* Cr6WSi (space group Pm-3): SevenNet-0 (machine-learned potential) shear modulus (Hill average) 54.20 GPa, Young's modulus (Hill average) 150.7 GPa, elastic constant C11 319.2 GPa, elastic constant C12 184.4 GPa, elastic constant C44 46.82 GPa, Poisson's ratio (Hill average) 0.391
* Cd4Hg2S5Se (space group P3m1): PET-OMat-S (machine-learned potential) shear modulus (Hill average) 16.56 GPa, Young's modulus (Hill average) 44.78 GPa, elastic constant C11 73.34 GPa, elastic constant C12 41.60 GPa, elastic constant C13 35.57 GPa, elastic constant C33 81.89 GPa
* ordered TaPdGe0.5Si0.5 (space group Pmc21): MACE-MPA-0 (machine-learned potential) shear modulus (Hill average) 73.95 GPa, Young's modulus (Hill average) 198.1 GPa, Poisson's ratio (Hill average) 0.340, longitudinal speed of sound in a polycrystal 4.991 km/s, transverse speed of sound in a polycrystal 2.460 km/s, elastic Debye temperature 331.3 K
* Ti3Ga2 (space group P4/mbm): PET-OMAD-S (machine-learned potential) shear modulus (Hill average) 73.09 GPa, Young's modulus (Hill average) 182.0 GPa, elastic constant C11 217.6 GPa, elastic constant C12 59.50 GPa, elastic constant C13 92.86 GPa, elastic constant C33 149.8 GPa
* V6MoRu (space group P4/mmm): SevenNet-0 (machine-learned potential) shear modulus (Hill average) 23.57 GPa, Young's modulus (Hill average) 68.37 GPa, elastic constant C11 256.6 GPa, elastic constant C12 246.4 GPa, elastic constant C13 192.1 GPa, elastic constant C33 302.0 GPa
* LiNi3C (space group Pm-3m): SevenNet-l3i5 (machine-learned potential) shear modulus (Hill average) 51.16 GPa, Young's modulus (Hill average) 139.3 GPa, elastic constant C11 297.9 GPa, elastic constant C12 102.3 GPa, elastic constant C44 32.13 GPa, Poisson's ratio (Hill average) 0.361
* In4Al3As4P3 (space group R3m): PET-OMAD-S (machine-learned potential) shear modulus (Hill average) 30.94 GPa, Young's modulus (Hill average) 79.95 GPa, elastic constant C11 111.1 GPa, elastic constant C12 43.31 GPa, elastic constant C13 36.52 GPa, elastic constant C33 121.7 GPa
* BaSe (space group P63/mmc): LDA shear modulus (Hill average) 21.57 GPa, Young's modulus (Hill average) 55.29 GPa, elastic constant C11 61.32 GPa, elastic constant C12 32.16 GPa, elastic constant C13 25.80 GPa
* Al13P2 (space group R-3m): PET-MAD-S 1.6 (machine-learned potential) shear modulus (Hill average) 12.06 GPa, Young's modulus (Hill average) 33.67 GPa, elastic constant C11 82.05 GPa, elastic constant C12 53.27 GPa, elastic constant C13 33.04 GPa, elastic constant C33 84.80 GPa
* LiPt4PdSb (space group P4/mmm): PET-MAD-S 1.6 (machine-learned potential) shear modulus (Hill average) 63.82 GPa, Young's modulus (Hill average) 168.3 GPa, elastic constant C11 228.7 GPa, elastic constant C12 128.4 GPa, elastic constant C13 118.3 GPa, elastic constant C33 208.2 GPa
* Co3P2O8 (space group Cmce): PET-OMat-S (machine-learned potential) shear modulus (Hill average) 59.13 GPa, Young's modulus (Hill average) 154.6 GPa, Poisson's ratio (Hill average) 0.308, longitudinal speed of sound in a polycrystal 6.833 km/s, transverse speed of sound in a polycrystal 3.602 km/s, elastic Debye temperature 551.4 K
* ZrCo5 (space group P6/mmm): MACE-MPA-0 (machine-learned potential) shear modulus (Hill average) 76.36 GPa, Young's modulus (Hill average) 201.4 GPa, energy relative to the F-43m structure 4.15 meV/atom, Poisson's ratio (Hill average) 0.319, longitudinal speed of sound in a polycrystal 5.912 km/s, transverse speed of sound in a polycrystal 3.048 km/s
* HfFe2Ge (space group Fm-3m): PBEsol shear modulus (Hill average) 115.2 GPa, Young's modulus (Hill average) 294.2 GPa, elastic constant C11 384.9 GPa, elastic constant C12 136.6 GPa, elastic constant C44 109.7 GPa, Poisson's ratio (Hill average) 0.277
* PbGe7SeTe7 (space group Cm): PET-OMat-S (machine-learned potential) shear modulus (Hill average) 16.80 GPa, Young's modulus (Hill average) 42.50 GPa, Poisson's ratio (Hill average) 0.265, longitudinal speed of sound in a polycrystal 2.950 km/s, transverse speed of sound in a polycrystal 1.668 km/s, elastic Debye temperature 179.8 K
* LiMgSc8Au2Zn4 (space group P2/m): PET-OMat-S (machine-learned potential) shear modulus (Hill average) 31.13 GPa, Young's modulus (Hill average) 81.18 GPa, Poisson's ratio (Hill average) 0.304, longitudinal speed of sound in a polycrystal 4.487 km/s, transverse speed of sound in a polycrystal 2.381 km/s, elastic Debye temperature 292.9 K
* Cd4Sn4PNAs6 (space group P1): SevenNet-0+D3(BJ) (machine-learned potential) shear modulus (Hill average) 11.31 GPa, Young's modulus (Hill average) 31.72 GPa, Poisson's ratio (Hill average) 0.402, longitudinal speed of sound in a polycrystal 3.493 km/s, transverse speed of sound in a polycrystal 1.413 km/s, elastic Debye temperature 160.8 K
* BaIrPtS6 (space group P312): MACE-MPA-0 (machine-learned potential) shear modulus (Hill average) 5.88 GPa, Young's modulus (Hill average) 16.91 GPa, elastic constant C11 63.28 GPa, elastic constant C12 49.85 GPa, elastic constant C13 31.17 GPa, elastic constant C33 64.06 GPa
* Rb2CaBr2I2 (space group I4/mmm), in the Rb2CaCl2I2 lattice: PBEsol shear modulus (Hill average) 7.69 GPa, Young's modulus (Hill average) 20.82 GPa, elastic constant C11 63.01 GPa, elastic constant C12 13.16 GPa, elastic constant C13 8.88 GPa
* CaSc2Pt3 (space group P4/mmm): MACE-MPA-0 (machine-learned potential) shear modulus (Hill average) 36.30 GPa, Young's modulus (Hill average) 96.23 GPa, elastic constant C11 123.1 GPa, elastic constant C12 72.08 GPa, elastic constant C13 72.15 GPa, elastic constant C33 151.9 GPa
* W2Au (space group C2/m): PET-OMat-S (machine-learned potential) shear modulus (Hill average) 66.34 GPa, Young's modulus (Hill average) 180.0 GPa, Poisson's ratio (Hill average) 0.356, longitudinal speed of sound in a polycrystal 3.995 km/s, transverse speed of sound in a polycrystal 1.887 km/s, elastic Debye temperature 246.9 K
* SrFe2O6 (space group P63/mcm): PBEsol (remark: not the ground state) shear modulus (Hill average) 45.01 GPa, Young's modulus (Hill average) 119.2 GPa, elastic constant C11 205.8 GPa, elastic constant C12 106.6 GPa, elastic constant C13 70.97 GPa, elastic constant C33 141.7 GPa
* Ta2TiNb3C6 (space group P3m1): PET-MAD-S 1.6 (machine-learned potential) shear modulus (Hill average) 70.39 GPa, Young's modulus (Hill average) 189.6 GPa, elastic constant C11 303.3 GPa, elastic constant C12 149.7 GPa, elastic constant C13 166.4 GPa, elastic constant C33 280.3 GPa
* ScAu6Zn (space group C2/m), C2/m atomic arrangement: MACE-MPA-0 (machine-learned potential) shear modulus (Hill average) 17.60 GPa, Young's modulus (Hill average) 50.26 GPa, highest zone-centre vibration of the computed cell 183.3 cm⁻¹, energy relative to the P4/mmm order 6.018 meV/atom, Poisson's ratio (Hill average) 0.428, longitudinal speed of sound in a polycrystal 3.039 km/s
* Cs2MgI4 (space group P21/m): PET-MAD-S 1.6+D3(BJ) (machine-learned potential) shear modulus (Hill average) 4.95 GPa, Young's modulus (Hill average) 12.65 GPa, Poisson's ratio (Hill average) 0.277, longitudinal speed of sound in a polycrystal 1.997 km/s, transverse speed of sound in a polycrystal 1.109 km/s, elastic Debye temperature 101.9 K